{"compound": "NO/Si(100)-(2×1)-H (one H bonded to each dimer atom)", "system": "adsorbed without dissociation, 0.85/nm²", "method": "HSE06-D3//r²SCAN+rVV10", "remark": "not checked against measurements; at best metastable, as a reacted form is lower in r2SCAN+rVV10", "adsorption energy, negative when adsorption is favourable [eV]": -0.14}
{"compound": "Hf(NMe2)4 adsorbed on hydroxylated wurtzite ZnO(0001), with 5.6 bridging OH per nm²", "system": "coverage 0.92 per nm², intact", "method": "rev-vdW-DF2//r²SCAN+rVV10", "remark": "not checked against measurements; the slab has an unscreened polarization field; a bond of the surface opens", "adsorption energy, negative when adsorption is favourable [eV]": -2.68}
{"compound": "pyridine adsorbed on hydroxylated monoclinic HfO2(-111), with 2.3 terminal OH and 2.3 bridging OH per nm²", "system": "adsorbed without dissociation, 0.76/nm²", "method": "HSE06-D3//r²SCAN+rVV10", "remark": "not checked against measurements", "adsorption energy, negative when adsorption is favourable [eV]": -1.50}
{"compound": "cyclo[CH2CH2CH2CHCH] adsorbed on Sc/Si-terminated ScSi(010) (axes c < a < b)", "method": "RPBE//rev-vdW-DF2", "remark": "the same calculation in rev-vdW-DF2 missed its lab check; the program warned about an electronic state", "surface binding energy of the adsorbate, Eb (negative if bound) [eV]": 0.06, "formation energy with CH4(g) and H2(g) as reference states [eV]": 5.43}